Calculated properties

| Formula | Space group | Case | Method | Remark | Result |
|---|---|---|---|---|---|
| beta-gallium oxide | #12 | Mg–Fe defect pair (Mg_Ga–Fe_Ga), charge -1, spin 5/2, on the Ga site with 6 O at a mean 2.00 Å and the Ga site with 6 O at a mean 2.00 Å, about C1 symmetry, nucleus: Fe with 6 O at 1.89 to 2.17 Å, part of the defect and with the most spin | HSE06 | transition-metal guests' couplings missed their lab check; the orbital term is left out, and may be large | ⁵⁷Fe hyperfine principal value of smallest magnitude -20.7 MHz; ⁵⁷Fe hyperfine coupling constant A2 (principal values A1, A2, A3 in order of magnitude) -20.9 MHz; principal ⁵⁷Fe hyperfine coupling constant of largest magnitude -20.9 MHz; core polarisation contribution to the ⁵⁷Fe Fermi contact coupling -29.9 MHz |
| InP (110) surface, no adsorbates | - | etch step *In + *PH2 + HBr(g) → *In-Br + PH3(g) (HBr turning PH2 into PH3; once the site has reacted with 2 HBr), 1.47 nm² slab cell | RPBE//r²SCAN+rVV10 | not checked against measurements; a lower path may exist; the reference surface relaxed to a lower form | intrinsic activation energy (relative to the adsorbed reactant) 0.14 eV; relative energy of the transition state, with the separated reactants as zero 0.34 eV; activation energy of the reverse reaction, measured from the adsorbed products 1.48 eV |
| 4H-silicon carbide | #186 | Mn at the C position, 4H, C(k) site, charge state +1, 2 unpaired electrons, off-center Mn resembling an interstitial-vacancy pair, free-carrier scattering neglected, defect concentration 1×10²⁰ cm⁻³, directionally averaged | HSE06 (partly with r²SCAN force constants) + T-matrix and Boltzmann transport | the same calculation in r2SCAN missed its lab check on dopants that give free carriers; leaves out scattering by the defect's spin or reorientation; from a small supercell, whose images affect the defect strongly | κL (300 K, defect mass perturbation only) 255 W/(m K) |
| short-circuited ZrB2(0001)/HfO2(001)/ZrB2(0001) capacitor with a polar Pca2_1 film and Zr-terminated electrodes | - | 8 cation layers, mismatch taken up by straining the AlB2-type ZrB2, abrupt interfaces, no domain walls, P = 0 taken at cubic fluorite | r²SCAN+rVV10 | not checked against measurements | minimum in-plane principal strain applied to the electrode to match the film (positive for tension) -5.0 %; maximum principal strain of the electrode matched to the film (tensile positive) -4.8 % |